Simulation summary

hafnium atom replacing tungsten in a free-standing 2H-WS2 monolayer | r2SCAN+rVV10 | charge state with the lowest formation energy at midgap EF: -1 e
gas-phase dissociative ionization e⁻ + AsCl2(NEt2) → AsCl(NEt2)⁺ + Cl + 2 e⁻ | r2SCAN-D4//ωB97X-D3(BJ) (remark: not checked against measurements) | thermodynamic energy threshold E_thr at 0 K: 9.90 eV
indium-doped germanium (Fd-3m) with a substitutional dopant concentration of 6.8×10²⁰ cm⁻³ (1.56 at.%), periodic array of neutral dopants, at the undoped r2SCAN lattice, no spin-orbit coupling, conduction band edge taken at L | LAK on r2SCAN geometries (remark: not checked against measurements) | doping-induced valence band edge shift (aligned at the host cores): 0.139 eV | band-unfolding weight of the VBM state: 93 % | fraction of the valence band edge state on indium: 4.0 % | conduction-band shift ΔEc relative to the undoped crystal, aligned at the host cores: 0.054 eV | unfolded weight at the conduction band edge Ec: 94 % | percentage contribution of indium to the conduction band minimum (CBM): 0.4 %
amorphous InGaZnO4 of low density (4.75 g/cm³), O atom (bonded to 1 In and 2 Ga; 2.25 Å from the defect) at interstitial H (charge -1; as H on metal; nearest metals Ga at 1.6 Å, Ga at 2.0 Å, Ga at 2.8 Å, Zn at 3.3 Å and In at 3.4 Å) | r²SCAN (remark: such values missed their lab check; a learned potential made the glass; usually not the lowest form at this charge) | NQCC C_Q for ¹⁷O: -5.37 MHz | electric-field-gradient (EFG) asymmetry η: 0.66
amorphous Al2O3 surface with an OH density of 7.2 nm⁻², reaction O-[C4H12NSi]* + WF6 → O-WF5* + [C4H12NSi]F at a full inhibitor layer of bis(dimethylamino)dimethylsilane (bound by SiMe2(NMe2)2 + H* → SiC4H12N* + C2H7N; 1.8 per nm²), less one molecule per cell,, 1.11 nm² cell | HSE06-D3(BJ)//r2SCAN+rVV10 (remark: not checked against measurements; an unconfirmed saddle; one patch of a glass that a learned potential made; other bonds change too; the slab has a lower form) | apparent activation energy relative to the separated reactants: -0.22 eV | transition-state energy relative to the adsorbed state: 0.83 eV
the gas-phase reaction GeH3(OtBu) → GeH3(OH) + Me2C=CH2 | PBE0-D3(BJ) | magnitude of the imaginary frequency at the transition state: 1556 cm⁻¹ | transition-state C-H bond length (bond being broken): 1.291 Å | transition-state O-C bond length (bond being broken): 2.076 Å | forming O-H bond length in the transition state: 1.345 Å
gas-phase dissociative electron attachment e⁻ + 1-C4F8 → CF2CFCF2⁻ + CF3, parent molecule: octafluoro-1-butene | r2SCAN-D4//ωB97X-D3(BJ) (remark: not checked against measurements) | thermodynamic energy threshold E_thr at 0 K: 2.09 eV
Pca2_1 Hf0.5Zr0.5O2 (001) slab in vacuum (6 cation layers), polar axis c, Hf and Zr in alternate planes, 1×2 cell, with 2 × (OH⁻ added on the positive face and H⁺ added on the negative face), doped with 1 Sr for Hf and 1 O vacancy per 53 Å² cell, dopants in the outermost cation layer at the polarization's negative face | r2SCAN on r2SCAN+rVV10 geometries (remark: the same calculation in r2SCAN+rVV10 missed its lab check; the doped film is only metastable with the dopants in the middle) | segregation energy from the film's middle (negative if favorable): -1.479 eV per Sr
S-covered Cu(111) at a coverage of 9.1 S atoms/nm², starting from the clean surface, removal of one surface atom as Cu(g), 0.66 nm² cell | RPBE//r2SCAN+rVV10 (remark: not checked against measurements; a rebuilt layer, which a real surface needn't reach; an upper bound) | energy cost of removal at the easiest site found, with any ligands abstracted from the surface: 2.96 eV
reaction Rh(acac)(cod)(g) + 25/2 H2(g) → Rh(s) + 2 CO(g) + 11 CH4(g), acac: acetylacetonate, cod: 1,5-cyclooctadiene | optB88-vdW//rev-vdW-DF2 (remark: this method missed its lab check, putting depositions too far uphill) | ΔE_rxn (electronic): -8.07 eV | Gibbs reaction energy at 200 °C, all gases at 1 bar each: -7.54 eV | Gibbs reaction energy at 300 °C, all gases at 1 bar each: -7.74 eV | Gibbs reaction energy at 400 °C, all gases at 1 bar each: -7.89 eV
non-polar orthorhombic (Pbcn) HfO2 with Si on 6.25% of the cation sites, clamped to the polar phase's (001) plane at 0% biaxial strain, in its own lowest orientation, one quasi-random Hf30Si2O64 cell | GGA-PBEsol (remark: not checked against measurements) | energy above the polar Pca2_1 film: 70.2 meV per formula unit
α-quartz SiO2(0001) with 9.7 geminal silanols per nm², etch step (*O)SiF3 + HCl(g) + H2O(g) → *OH + H2O(g) + SiClF3(g) (HCl breaking the last Si-O back bond, with H2O as the proton's relay; once the site has reacted with 1 HF), 1.44 nm² cell | r2SCAN+rVV10 | Δμ per cell along the outward normal (final minus initial surface, any gaseous product removed): 0.21 e Å
Ta (Im-3m, cubic), freestanding 0.94-nm-thick (110)-oriented thin film, 4 atomic layers, 300 K, current along [001] | RPBE on rescaled r2SCAN geometries (remark: not checked against measurements) | ballistic Landauer conductance per unit width at μ − EF = -0.2 eV: 22.2 G₀/nm | ballistic Landauer conductance per unit width at μ − EF = -0.1 eV: 19.6 G₀/nm | ballistic Landauer conductance per unit width at μ − EF = +0.1 eV: 17.8 G₀/nm | ballistic Landauer conductance per unit width at μ − EF = +0.2 eV: 17.0 G₀/nm
gas-phase dissociation GeCl3(OiPr) → GeCl3 + OiPr | B2GP-PLYP-D3(BJ)//ωB97X-D3(BJ) (remark: not checked against measurements) | BDE(0 K): 3.82 eV
fluorinated monoclinic ZrO2(001), with 7.5 bridging F per nm², after adsorbing 0.9 HF per nm², reaction HF(g) → HF(surface, split or whole), 1.07 nm² cell | r2SCAN+rVV10 (remark: not checked against measurements) | average reaction energy from zero to this coverage: -1.52 eV
NF3 adsorbed on bare anatase TiO2(101), coverage 0.86 per nm², intact | r2SCAN+rVV10 (remark: at best metastable, as a reacted form is lower in r2SCAN+rVV10) | Q_Bader(adsorbate), net: 0.01 e | vacuum level shift upon adsorption: -0.19 eV
gas-phase reaction CuEt → CuH + C2H4 | ωB97M-V//PBE0-D3(BJ) (remark: not checked against measurements) | ΔH^‡(298 K), single step: 169.2 kJ/mol | single-step barrier height in Gibbs free energy at 298 K and 1 bar: 172 kJ/mol | single-step barrier height in Gibbs free energy at 500 K and 1 bar: 175 kJ/mol | single-step barrier height in Gibbs free energy at 700 K and 1 bar: 177 kJ/mol
rutile TiO2 with 1 Mg for Ti and 1 O vacancy in 8 formula units, lowest arrangement found, stress-free, space group Cm, the ideal rutile cell's axes a ≤ b, single domain at 0 K and fixed strain | r2SCAN+rVV10 with PBEsol's Born charges and ε∞ (remark: this method missed its lab check; undoped rutile TiO2 comes out much too soft) | orientationally averaged static dielectric constant: 78.8 | static relative permittivity along the a axis: 69.1 | static dielectric constant along b: 69.1 | static relative permittivity along the c axis: 98.2
bare C54-TiSi2(001), reaction Ru(tmm)(CO)3 → Ru(tmm)(CO)2* + CO* (Ru(tmm)(CO)3 = tricarbonyl(trimethylenemethane)ruthenium) at a full inhibitor layer of acetylacetone (enol) (bound by Hacac → C5H7O2* + H*; 2.6 per nm²), less one molecule per cell,, 1.57 nm² cell, gas at 10 Pa | transition-state theory on r2SCAN+rVV10 (remark: not checked against measurements; from a constrained structure, not a true saddle; the inhibitors move aside, over an unknown barrier; the slab has a lower form; with estimated vibrations) | Arrhenius Ea of the reaction from the adsorbed state at 250 °C: 0.21 eV | log10 of the prefactor of the reaction from the adsorbed state in s⁻¹ at 250 °C: 13.1 | log10 of the first-order rate constant for reaction of the adsorbed species, in s⁻¹, at 250 °C: 11.1 | log10 of the forward rate per site in s⁻¹ at 250 °C, ignoring the reverse reaction: 4.2
HCN adsorbate on Mo3Si(110), Si-terminated | detailed balance with unit sticking on rev-vdW-DF2 (remark: this method missed its lab check on binding energies) | log10(k_des/s⁻¹) at 200 °C: 1.4 | log10(k_des/s⁻¹) at 300 °C: 4.2 | log10(k_des/s⁻¹) at 400 °C: 6.1
nonpolar orthorhombic Pbcn polymorph of HfO2 at an Be cation fraction of 3.12% and a compensating O-vacancy site fraction of 1.56%, stress-free, one quasi-random Hf31BeO63 cell | LDA (remark: not checked against measurements) | energy referenced to the polar Pca21 structure: 116.0 meV per formula unit
amorphous InZnO_x (In/Zn = 1/3), O atom (bonded to 4 Zn; 3.61 Å from the defect) at interstitial H (charge +1; as a hydroxyl; nearest metals Zn at 2.5 Å, Zn at 2.5 Å, Zn at 2.5 Å, Zn at 2.6 Å and Zn at 2.7 Å) | r²SCAN (remark: such values missed their lab check; a learned potential made the glass) | NQCC C_Q for ¹⁷O: 3.69 MHz | electric-field-gradient (EFG) asymmetry η: 0.79
bilayer of MoSSe (Se-Mo-S from the bottom) on WSe2 midway between AbA BaB and AbA CbC stacking, sites lettered from the bottom, anions in capitals, strained to a common lattice | rev-vdW-DF2 in Quantum ESPRESSO on VASP's geometries (remark: not checked against measurements; sensitive to the choice of valence shells) | total energy referenced to the AbA BaB-stacked structure: 22.62 meV per unit cell
Si (Fd-3m), ordered alloy with Be on 1 of 16 Si sites, neutral Si15Be cell of symmetry F-43m, in tension along [111], other stresses relaxed | RPBE | true tensile stress at 1% strain: 1.28 GPa | true tensile stress at 2.5% strain: 2.98 GPa | true tensile stress at 5% strain: 5.78 GPa | true tensile stress at 7.5% strain: 8.87 GPa | true tensile stress at 10% strain: 12.0 GPa | true tensile stress at 12.5% strain: 14.7 GPa
amorphous Si44O66 cell representing SiOₓ at x = 1.5, reaction Si-Si + NH3 → Si-NH2 + H-Si of one molecule with one Si-Si bond, at one 2.36 Å bond picked for a low product, with the attacked Si bonded to 2 O and 2 Si, and the leaving Si to 2 O and 2 Si at angles of 97°, 115° and 117° to the bond | rev-vdW-DF2 on r2SCAN+rVV10 geometries (remark: barely checked against measurements; the glass is a bond-switching model; other bonds change too; probably about 0.2 eV too low, to judge by coupled cluster on molecules) | transition state energy ETS (referenced to the free gas and pristine glass): 2.70 eV | activation barrier ΔE‡ referenced to the molecule's most stable precursor state at the bond: 3.37 eV
polar orthorhombic (Pca21) ZrO2 with Gd on 12.5% of the cation sites and Ta on 12.5% of the cation sites, stress-free, one quasi-random Zr24Gd4Ta4O64 cell | LDA | mean static relative permittivity at constant strain: 25.9 | κ along the long axis a (static, fixed strain): 22.1 | ε22^S (static): 28.4 | static relative permittivity εr along the polar c-axis at constant strain: 27.1
(10-10)-plane 180° domain wall of wz-Zn0.917Cd0.083O, the zigzag inversion boundary IDB*, one random arrangement of 216 sites | r2SCAN on r2SCAN+rVV10 geometries (remark: not checked against measurements) | domain wall energy density: 149 mJ/m² | mean areal energy barrier for flat-wall motion over one step: 242 mJ/m²
Co(CO)3 adsorbate on Si-terminated CoSi2(111) bearing 2.7 O atoms nm⁻², 1.12 nm² cell | RPBE//rev-vdW-DF2 (remark: the same calculation in rev-vdW-DF2 missed its lab check on clean surfaces; the surface itself rearranges) | formation energy referenced to solid Co and gas-phase CH4, H2O and H2: 5.17 eV
sublimation of Os3(CO)12, molecular crystal, space group P21/c, 4 formula units per primitive cell | r2SCAN-D4//rev-vdW-DF2 (remark: the same calculation in rev-vdW-DF2 missed its lab check on differences between like compounds) | magnitude of the static lattice energy (vibrations neglected): 125.8 kJ/mol | ΔH_sub(298 K): 120.0 kJ/mol | DFT-D4 dispersion term in the electronic sublimation energy: 83.0 kJ/mol
AlN, W substituting for Al (W_Al), charge +3, no free-carrier scattering, averaged over directions | HSE06 (partly with r2SCAN force constants) + T-matrix and Boltzmann transport (remark: the same calculation in r2SCAN missed its lab check on dopants that give free carriers; the defect's scattering is probably a little low; rough, as it's largely extrapolated to long waves) | κph (T = 300 K, n_def = 1 × 10²¹ cm⁻³): 22.8 W/m-K
Zr2Cd (I4/mmm, tetragonal), r2SCAN structure | r2SCAN + Boltzmann transport with a constant relaxation time (remark: this method missed its lab check on Hall coefficients for a constant mean free path; a component's sign depends on the scattering that is assumed) | weak-field ordinary Hall coefficient at 295 K with the magnetic field along the a axis: 6.77 ×10⁻¹⁰ m³/C | initial slope dρ_H/dB of the ordinary Hall resistivity at 295 K for B ∥ c (negative if electron-like): -0.804 ×10⁻¹⁰ m³/C | low-field ordinary Hall constant at 295 K, averaged over field directions (positive if hole-like): 4.25 ×10⁻¹⁰ m³/C
amorphous AlF3, reaction AlI* + F* + SiI4(g) → AlI2* + SiFI3(g) at a top Al atom (originally bonded to 5 F), 1.39 nm² cell | RPBE//r2SCAN+rVV10 (remark: not checked against measurements; one site of one small amorphous model) | ligand-uptake reaction energy: 0.25 eV